amorphous HfAl<sub>2</sub>O<sub>5</sub> with one added Ir atom, averaged over the lowest-energy site in each cell / HSE06 on r²SCAN geometries (remark: not checked against measurements; a learned potential made the glass) / E(+3/+2) - E<sub>VBM</sub> 1.71 eV / E(+2/+1) - E<sub>VBM</sub> 2.44 eV / E(+1/-1) - E<sub>VBM</sub> 3.97 eV
the aqueous cleavage of the B-O bond of B(OH)2-OSi(OH)3 (a cluster model of borosilicate glass) by H3PO4 with H3O⁺, 3 further explicit waters, etchant at 1 mol/L, its parts already together, associative path / B3LYP-D4/C-PCM (remark: this method missed its lab check) / free energy rise between the two structures that determine the ωB97M-V barrier (25 °C) 42.3 kJ mol⁻¹